{"compound": "Ta(NH2)F3* decomposition to TaF3* and NH2* over the N-terminated (10-11) facet of epsilon-TaN", "method": "rev-vdW-DF2", "remark": "this method puts whole depositions too far uphill", "reaction energy relative to isolated adsorbed species, without coadsorbate interactions [eV]": -0.30}
{"compound": "reactant complex of the gas-phase abstraction Rh(acac)(cod) + H → Rh(cyclo[CH2CH2CHCHCH2CHCHCH])(acac) + H2", "system": "doublet; acac: acetylacetonate, cod: 1,5-cyclooctadiene", "method": "ωB97X-D3(BJ)", "d(C–H) for the bond broken by the reaction [Å]": 1.10, "Mayer bond order (MBO) of the C–H bond cleaved during the reaction": 0.94, "interatomic distance for the H-H bond made in the reaction [Å]": 2.47, "H–H Mayer bond order (bond formed in the reaction)": 0.00}
{"compound": "gaseous TeH(SH)", "method": "PBE0-D3(BJ)", "central-atom-to-ligand Te-H distance [Å]": 1.665, "central-atom-to-ligand Te-S distance [Å]": 2.378, "IAO charge on the central Te [e]": 0.17, "atoms-in-molecules (AIM) charge of the central Te atom [e]": 0.49}
{"compound": "α-cristobalite SiO2(101) with 4.9 single silanols per nm²", "system": "O atom (in C3H10NOSi; bonded to H and Si; accepting an H bond from O, donating an H bond to O) of the adsorbed product of the step O-SiMe2(NMe2)* + H2O → O-SiMe(NMe2)(OH)* + CH4 (earlier: SiMe2(NMe2)2 binds at O-H and loses NMe2 as HNMe2), coverage 0.61 per nm²", "method": "r2SCAN on r2SCAN+rVV10 geometries", "remark": "the product may have lower forms", "ground-state Bader charge of O [e]": -1.46, "Bader atomic charge q(O) in the core-hole final state, hole charge counted [e]": -0.86, "number of electrons gained by the adsorbate on core-hole formation from Bader analysis, which overestimates the charge transfer": 0.13}
{"compound": "zinc-blende SiGe", "space_group": "F-43m", "system": "Pd migration by the interstitial mechanism, an ordered alloy, path: the lowest for long-range travel, charge 0", "method": "r2SCAN", "remark": "not checked against measurements", "Em(ΔV/V0 = -1.5%, hydrostatic strain) [eV]": 0.310, "Em(ΔV/V0 = +1.5%, hydrostatic strain) [eV]": 0.319, "migration energy at -2% biaxial strain in the (001) plane for the most favorable orientation [eV]": 0.298, "migration energy at +2% biaxial strain in the (001) plane for the most favorable orientation [eV]": 0.314, "Em under [110] uniaxial stress at -1% strain (most favourable orientation) [eV]": 0.298, "Em under [110] uniaxial stress at +1% strain (most favourable orientation) [eV]": 0.304}
{"compound": "gas-phase reaction HfCl3Br → HfCl2Br + Cl", "method": "ωB97M(2)//PBE0-D3(BJ)", "remark": "not checked against measurements", "ΔH_diss(298 K) of the bond [kJ mol⁻¹]": 502.4}
{"compound": "GaSb", "space_group": "F-43m, No. 216", "system": "Zr substituting for Ga at the (110) antiphase boundary, in the q = +1 charge state", "method": "HSE06 on r2SCAN geometries (VASP)", "remark": "not checked against measurements", "E_seg at the site nearest the fault plane, negative for binding [eV]": 0.446, "segregation energy at the lowest-energy site near the fault (negative = bound) [eV]": -0.022}
{"compound": "unsupported 5-cation-layer (111) slab cleaved from ferroelectric o-Hf0.5Zr0.5O2 (Pca21)", "system": "polar axis c, Hf and Zr in alternate planes, at +1.5% biaxial strain, with 1 × (OH⁻ added on the positive face and H⁺ added on the negative face) per 47 Å² cell", "method": "one-shot HSE06 on r2SCAN+rVV10 orbitals and geometries", "remark": "not checked against measurements; sensitive to the arrangement of H; the k-mesh can miss a band edge", "ionization energy I at the face with positive polarization charge [eV]": 7.32, "ionization energy of the negative polar surface [eV]": 6.63, "depth of the conduction band minimum below the vacuum level of the positive polar face [eV]": 2.03, "depth of the conduction band minimum below the vacuum level of the negative polar face [eV]": 1.34, "computed band gap (counting any surface states) [eV]": 5.29}
{"compound": "SiOₓ glass (x = 1.5, simulated as Si44O66)", "system": "one H2 molecule, most stable location in one simulation box, center-to-nearest-atom distance in undisturbed glass: 2.84 Å, shortest contact: H···O 2.54 Å", "method": "r2SCAN on r2SCAN+rVV10 geometries", "remark": "not checked against measurements; the glass is a bond-switching model", "incorporation energy E_inc (free-gas reference, negative means bound) [eV]": -0.05}
{"compound": "low-density amorphous InGaZnO4 (5.24 g/cm³)", "system": "O atom (bonded to 1 In and 2 Ga; 2.52 Å from the defect) at an O vacancy holding one H (charge -1; as H on metal; the missing O was bonded to 2 Ga and 1 Zn; nearest metals Ga at 1.4 Å, Ga at 1.4 Å, Zn at 1.9 Å, Ga at 3.8 Å and In at 3.8 Å)", "method": "HSE06 on r2SCAN geometries", "remark": "such values missed their lab check; a learned potential made the glass; metals trap two of the electrons, and in HSE06 such forms are almost never as stable as charge +1", "¹⁷O C_Q [MHz]": 5.16}
{"compound": "RhSi", "space_group": "Pnma, No. 62", "system": "H diffusing interstitially, slowest diffusion direction, almost isotropic, tunneling neglected", "method": "RPBE + harmonic transition-state theory on rescaled r2SCAN geometries and vibrations", "remark": "not checked against measurements", "log₁₀ D (D in m²/s) at 100 °C": -12.4, "log₁₀ D (D in m²/s) at 400 °C": -9.5, "log₁₀ D (D in m²/s) at 800 °C": -8.3, "activation energy for diffusion from the Arrhenius slope at 400 °C [eV]": 0.45, "log10 of the diffusion pre-exponential factor D0 (m²/s) at 400 °C": -6.1}
{"compound": "isolated neutral Cl–Cr atom pair", "system": "lowest electronic state found, interaction energy divided by the bare nuclear Coulomb repulsion", "method": "scalar-relativistic r2SCAN", "remark": "not checked against measurements", "screening function at an interatomic distance of 1.1 Å": 0.00825, "screening function at an interatomic distance of 1.2 Å": 0.00581, "screening function at an interatomic distance of 1.3 Å": 0.00392, "screening function at an interatomic distance of 1.4 Å": 0.00245, "screening function at an interatomic distance of 1.5 Å": 0.00131, "screening function at an interatomic distance of 1.6 Å": 0.000441}
{"compound": "first transition state in the aqueous cleavage of the Sn-O bond of Sn(OH)3-OSn(OH)2CH3 (a cluster model of a tin-oxo resist) by H2O2 (keeping its O-O bond)", "system": "3 further explicit waters, etchant at 1 mol/L, a path on which the metal first binds the new group; at this point: Sn-O forms", "method": "B3LYP-D4/C-PCM", "interatomic distance r(Sn-O) for the bond to the departing group [Å]": 2.136, "magnitude of the imaginary frequency ν‡ [cm^-1]": 80, "interatomic distance r(Sn-O) for the developing bond [Å]": 3.250, "∠(incoming group···central atom–leaving group) [deg]": 81}
{"compound": "the aqueous cleavage of the Ti-N bond of Ti(NH2)3-NHTi(NH2)3 (a cluster model of a nitrogen-rich nitride of Ti) by H3PO4", "system": "3 further explicit waters, etchant at 1 mol/L, a path on which the metal first binds the new group", "method": "ωB97M-V/SMD//B3LYP-D4", "remark": "this method missed its lab check; rough, as its top isn't a saddle; the metal has fewer neighbors than in many solids, so may react far more easily than its film; the metal may hold too few waters; ωB97M-V's barriers on metals are below measured ones; forms with a further bridge, which can be much lower, were left out", "activation free energy at 25 °C (largest rise from the reactants or any earlier minimum) [kJ mol⁻¹]": 53.1, "log10 k (Eyring, per bond, k in s⁻¹, 25 °C, 1 M etchant)": 3.5}
{"compound": "Rh (fcc) sigma-3 (111)[1-10] symmetric tilt grain boundary containing P", "system": "solute coverage of one atom per 0.75 nm²", "method": "r2SCAN", "remark": "this method missed its lab check", "energy change on moving the solute from a substitutional site in bulk Rh to the most stable segregation site [eV]": -0.07}
{"compound": "H2S on an otherwise clean Mo(110) surface", "system": "coverage 0.89 per nm², reacted: split into S (on Mo) and 2 × H (on Mo), 2 S-H bonds opened", "method": "rev-vdW-DF2", "remark": "the same calculation in r2SCAN+rVV10 missed its lab check; other products may be lower", "reactive adsorption energy from the gas (negative if exothermic) [eV]": -4.49}